Calculated properties

CuZr<sub>8</sub>N<sub>8</sub>S<sub>5</sub> in P2/m, No. 10
functional: r2SCAN
formation enthalpy: -1.79 eV per atom

Mg13Cu15Be5 in Cm
functional: r2SCAN
formation enthalpy: -0.10 eV per atom